The (001) face of K2NiF4-type Ba2SnO4 (19.9 Å thick layer) was studied in DFT-PBEsol, where its ionization potential equals 3.80 eV.

WTiO4 in Cmmm was studied in DFT-PBEsol, where its lattice constant a equals 6.632 Å, its lattice constant b equals 6.861 Å, its lattice constant c equals 2.840 Å, its density equals 7.600 g/cm³, its mean distance to the nearest neighbour equals 1.971 Å and its mean distance from W to its 6 nearest neighbours equals 1.999 Å.

The (11-20) surface of MgZnO2 in R3m (4.8 Å film) was studied in DFT (LDA), where its mean distance to the nearest neighbour equals 1.874 Å, its distance between the film's outermost nuclei equals 3.229 Å and its shortest distance between two atoms equals 1.829 Å.

The (11-20) face of CdZn2Se3 in P3m1 (8.3 Å thick layer) was studied in PBE+D3(BJ), where its ionization potential equals 5.77 eV.

Substitutional Pb on the Bi site (site 2 of 2) in a sheet of ScBi2SbTe6 (1 of 4 replaced) was studied in DFT-PBEsol, where its lattice constant a equals 4.221 Å, its lattice constant b equals 7.430 Å, its height between the outermost atoms equals 7.349 Å, its mean distance from the doped site to its 6 nearest neighbours equals 3.182 Å and its change in area per atom equals -0.333 %.

Within DFT-PBE, the (001) face of MnP-type CrP (11.9 Å thick layer) (remark: doubtful) is found to have a density of states within about 0.2 eV of the Fermi level of 0.838 states/eV per atom, a spin polarisation near the Fermi level of -3.67 % and a largest spin moment on one atom of 1.591 μB.

A sheet of WMoO4 in Cm (2 layers) was studied in PBE+D3(BJ), where its cleavage energy equals 0.49 J/m2.

A neutral Nb-site vacancy in Nb2CSn MAX phase (32-atom supercell) was studied in DFT-PBEsol, where its mean outward shift of the defect site's first shell of neighbours equals -0.024 Å and its largest shift of a host atom equals 0.102 Å.

Within DFT-PBEsol, substitutional O on the N site in rock-salt ZrN (1 of 27 replaced) is found to have a density of states within about 0.4 eV of the Fermi level of 0.315 states/eV per atom.

Within DFT-r2SCAN, the (100) face of CoNiCu in I4mm (3.7 Å thick layer) is found to have a work function of 4.27 eV.

Within PBE+D3(BJ), Zn substituting for Ga (site 4 of 4) in Ga2TeSe in P3m1 (1 in 16) (remark: doubtful) is found to have a net spin moment of the cell of 0.171 μB and a largest spin moment on one atom of 0.023 μB.

Within PW91, the (11-20) face of MoP in P-6m2 (6.5 Å thick layer) (remark: doubtful: it includes the strain energy of another functional's geometry) is found to have a surface energy of 2.29 J/m2.